Calculated properties

MgHfSiO5 in No. 9, at 12 GPa by DSH -> calculated E_gap 8.10 eV
ordered In0.6Al0.4As0.2Sb0.8 in No. 160 by optB88-vdW -> calculated E_gap 0.00 eV